Simulation summary

Rb2CAs2 in C2/m by r2SCAN meta-GGA => formation energy per atom -0.14 eV per atom
CaHfF6 in Fm-3m by DFT (PBEsol) => formation energy per atom -3.86 eV per atom